Calculated properties

ScFeOs2Al2 [P-3m1], (20-21) surface
functional: r2SCAN meta-GGA
γ_surf: 2.2 J/m2

(111) tetragonal VGa2Al surface [I-4m2]
functional: r²SCAN+rVV10
γ_surf: 1.8 J/m2

(100) orthorhombic silicon(IV) sulfide surface [Ibam]
functional: r²SCAN+rVV10
γ_surf: 0.1 J/m2

(11-1) monoclinic ordered Sr0.5Ca0.5I2 surface [P2/c]
functional: r²SCAN+rVV10
remark: perhaps lowered by a distortion
γ_surf: 0.3 J/m2

(10-10) hexagonal rhodium monosilicide surface [P6_3/mmc]
functional: r2SCAN meta-GGA
remark: perhaps lowered by a distortion
γ_surf: 1.4 J/m2

(310) monoclinic CaY4W2O12 surface [C2/m]
functional: r2SCAN meta-GGA
γ_surf: 1.3 J/m2

(120) orthorhombic perovskite scandium orthoaluminate surface
functional: r2SCAN meta-GGA
γ_surf: 1.9 J/m2

(01-18) rhombohedral Au5Zn surface [R32]
functional: r2SCAN meta-GGA
remark: perhaps lowered by a distortion
γ_surf: 0.9 J/m2

CaPdGe3 [Pm-3n], (211) surface
functional: r2SCAN meta-GGA
γ_surf: 0.7 J/m2

(130) B33 nickel titanium surface, no spin
functional: r2SCAN meta-GGA
γ_surf: 2.3 J/m2

(01-11) trigonal Ni2Al2Si surface [P-3m1], no spin
functional: r2SCAN meta-GGA
γ_surf: 1.6 J/m2

(110) tetragonal Ba4LaSbSe4 surface [I4/m]
functional: r2SCAN meta-GGA
γ_surf: 0.5 J/m2

(10-17) hexagonal Mo2Tc2C3 surface [P-6m2]
functional: r2SCAN meta-GGA
γ_surf: 3.4 J/m2

(010) monoclinic RbBa2AgHg2Se2S2F2 surface [C2/m]
functional: r2SCAN meta-GGA
γ_surf: 0.2 J/m2

(210) monoclinic Pd2AlSi surface [P2_1]
functional: r2SCAN meta-GGA
γ_surf: 1.2 J/m2

Sc2WC2 [C2/c], (10-1) surface
functional: r2SCAN meta-GGA
γ_surf: 1.8 J/m2